Task: estimate the PBEsol ΔSCF on r²SCAN+rVV10 geometries result for a surface Hf atom (bonded to 4 O, and to 2 O of the adsorbate; 0.8 Å below the adsorbate-free surface's top heavy atom) beside reacted acetylacetone (enol) (split into C5H7O2 (on Hf) and H (on O)) on bare monoclinic HfO2(001) (coverage 0.95 per nm²) (remark: its lab check passed, but had no case like this; the surface is metastable, as it has a lower form; other products may be lower; less sure for a transition metal in a compound).
Answer: core-level Hf 4f7/2 binding-energy shift (relative to the substrate's own line) 0.01 eV